Calculations on the Si-O pair (Si on Ru's site and interstitial O) in Ru in P63/mmc (96-site supercell, 3.19 Å apart, sharing 2 host neighbours, O beside 4 Ru) with DFT (r2SCAN) yield a shortest O-Ru distance of 1.88 Å.